{"compound": "Sn2InCu4Sb", "space_group": "Pmm2, No. 25", "method": "r2SCAN", "average DOS within approximately ±0.2 eV of the Fermi level [states/eV per atom]": 0.322}
{"compound": "AlCsSe2", "space_group": "C2/c, No. 15", "method": "SOGGA", "harmonic average of the effective mass of holes over crystal directions [m_e]": 1.289, "Hill-averaged shear modulus GH [GPa]": 7.58, "modulus of elasticity (Hill average) [GPa]": 19.38, "polycrystalline Poisson's ratio ν (Hill average)": 0.279, "longitudinal sound velocity vl (polycrystalline) [km s⁻¹]": 2.477}
{"compound": "InHgPSe", "space_group": "R3m, No. 160", "method": "PBEsol", "Hill-averaged shear modulus GH [GPa]": 22.40, "modulus of elasticity (Hill average) [GPa]": 59.59, "elastic stiffness constant C11 [GPa]": 91.05, "elastic stiffness constant C12 [GPa]": 39.80, "elastic stiffness constant C13 [GPa]": 39.38, "elastic stiffness constant C33 [GPa]": 109.2}
{"compound": "Al3Np", "space_group": "Pm-3m, No. 221", "method": "r2SCAN", "remark": "not the ground state", "minimum optical phonon frequency ω_min at the Γ point (imaginary modes negative) [cm-1]": 183.5}
{"compound": "BiAlCa2O6", "space_group": "I4/m, No. 87", "method": "PBEsol", "remark": "doubtful", "harmonic average of the effective mass of holes over crystal directions [m_e]": 1.882}
{"compound": "WZnPb2O6", "space_group": "I4/m, No. 87", "method": "r2SCAN", "volume [Å^3/atom]": 12.8}
{"compound": "33R-SiC", "space_group": "R3m, No. 160", "system": "(10-10) biaxial strain, ε∥ = +2.4%, ε⊥ = 0", "method": "r2SCAN", "mean nearest-neighbor separation [Å]": 1.900, "smallest first-neighbour distance of silicon [Å]": 1.899, "longest Si bond length in the first coordination shell [Å]": 1.936}
{"compound": "Au3Fe2Ge", "space_group": "P63/mmc, No. 194", "method": "rev-vdW-DF2", "average DOS within approximately ±0.4 eV of the Fermi level [states/eV per atom]": 0.800, "spin polarisation in the vicinity of the Fermi level [%]": -58.08, "maximum local spin moment [Bohr magnetons]": 2.979}
{"compound": "VZrHfTe6", "space_group": "R3, No. 146", "method": "MGGAC", "calculated E_gap [eV]": 0.00}
{"compound": "NbHf2AlO8", "space_group": "I-4m2, No. 119", "system": "ε_biax = -0.8% in the (001) plane", "method": "PBEsol", "onset energy of strong light absorption (abs. coeff. 10/μm) [eV]": 4.122, "reflectance (589 nm) [%]": 14.27, "index of refraction at 589 nm": 2.214, "k at 589 nm": 0.000, "index of refraction at 193 nm": 2.588, "k at 193 nm": 1.071}
{"compound": "ilmenite-type TiNiO3", "system": "R-3-type order, 25% pairs of dissimilar atoms", "method": "PBEsol", "maximum local spin moment [Bohr magnetons]": 1.485, "expt.": "TiNiO3 (R-3): ordered moment = 2.3 μB (for Ni, neutron diffraction)"}
{"compound": "La4AgAuGe4", "space_group": "Cm", "method": "PBEsol", "calculated density [g/cm3]": 7.906, "mean nearest-neighbor separation [Å]": 2.814, "lattice parameter along the a axis [Å]": 11.09, "cell parameter along the b axis [Å]": 4.497, "lattice constant c [Å]": 11.13, "cell angle beta (conventional cell) [degrees]": 119.4}
{"compound": "Mn2CrMgB4", "space_group": "Pmmm, No. 47", "method": "PBEsol", "Debye temperature (elastic) [K]": 844.6}
{"compound": "InTlSe", "space_group": "C2/m, No. 12", "system": "ε_biax = +1.5% in the (001) plane", "method": "r2SCAN", "longest Tl bond length in the first coordination shell [Å]": 3.482}
{"compound": "C22H10Cl4N2", "space_group": "P-1, No. 2", "system": "at 6 GPa", "method": "r2SCAN+rVV10", "me* [m_e]": 0.98}
{"compound": "Zn3Pt5", "space_group": "Cmmm, No. 65", "system": "uniaxial [001] strain of +2%", "method": "MACE-MPA-0 (machine-learned potential)", "E_strain [meV per atom]": 2.448, "uniaxial tensile stress (negative in compression) [GPa]": 2.699}